CuLa3GeS7 [P6_3], neutral V(Ge), Ge-rich / r²SCAN / ΔEf 3.89 eV
La2TiO5 [Pnma], neutral La vacancy, site 4c at 0.14 0.25 0.56, La-rich / r²SCAN / ΔEf 12.69 eV
Zn3Nb3N [Fd-3m], neutral V(Zn), site 16c at 0 0 0, Zn-rich / r²SCAN / ΔEf 1.93 eV
Sr3BO3P [P6_3/mmc], neutral V(O), O-rich / r²SCAN / ΔEf 6.59 eV
InIrLa [P-62m], neutral V(La), La-rich / r²SCAN / ΔEf 3.80 eV
3R-CuLaO2, neutral V(O), O-rich / r²SCAN / ΔEf 5.39 eV
RuLa2Ba4SbO12 [C2/m], neutral V(Ru), Ru-rich / r²SCAN / ΔEf 9.54 eV
YOF [P21/c], neutral Y vacancy, Y-rich / r²SCAN / ΔEf 14.50 eV
double perovskite CrCa2SbO6, neutral V(Sb), Sb-rich / r²SCAN+U / ΔEf 7.82 eV
AlIrCe [Pnma], neutral V(Ir), Ir-rich / r²SCAN / ΔEf 2.75 eV
GaScO3 [C2/c], neutral V(O), site 8f at 0.14 0.42 0.61, O-rich / r²SCAN / ΔEf 4.81 eV
Al2Fe8Si [C2/m], neutral V(Si), Si-rich / r²SCAN (remark: ends as Fe on Si's site beside a vacancy of Fe) / ΔEf 2.01 eV
Ti4C3O [Cmmm], neutral C vacancy, site 4e at 0.25 0.25 0, C-rich / r²SCAN / ΔEf 0.98 eV
GaCa [Cmcm], neutral V(Ca), Ca-rich / r²SCAN / ΔEf 2.23 eV
Ca2PO3N [Pnma], neutral V(O), site 4c at 0.49 0.25 0.55, O-rich / r²SCAN / ΔEf 5.22 eV
Ba2Mg3F10 [C2/m], neutral F vacancy, site 4i at 0.26 0 0.72, F-rich / r²SCAN / ΔEf 6.90 eV